Calculated properties

formula, symmetry, case, method, result
LiNiP, "P4/nmm, #129", with the lattice vectors of RhNiP, GGA-PBEsol, phonon-limited basal-plane resistivity at room temperature 18.31 μΩ cm; c-axis ρe-ph at room temperature 24.86 μΩ cm; e-ph coupling constant 0.460; 300 K electron mean free path 4.380 nm
Zr₂TiZn, "P4₂/mmc, #131", -, r2SCAN meta-GGA, phonon-limited basal-plane resistivity at room temperature 50.38 μΩ cm; c-axis ρe-ph at room temperature 60.55 μΩ cm; e-ph coupling constant 0.572; 300 K electron mean free path 3.721 nm
Ru3Rh2Ag, P3m1, -, r2SCAN meta-GGA, phonon-limited basal-plane resistivity at room temperature 14.04 μΩ cm; e-ph coupling constant 0.696; 300 K electron mean free path 3.985 nm
TiNb₅N₆, "R32, #155", -, r2SCAN meta-GGA, phonon-limited basal-plane resistivity at room temperature 27.00 μΩ cm; c-axis ρe-ph at room temperature 41.84 μΩ cm; e-ph coupling constant 0.235; 300 K electron mean free path 6.820 nm